| Crystal | Space group | Method | Remark | Formation energy referenced to the P4/mmm phases of Cs₃Au₂I and Cs₃Ag₂I [meV/atom] |
|---|---|---|---|---|
| Ag1 Au1 Cs3 I1 | No. 139 | hybrid DFT (HSE06) | doubtful: it includes the strain energy of another functional's geometry | 3.495 |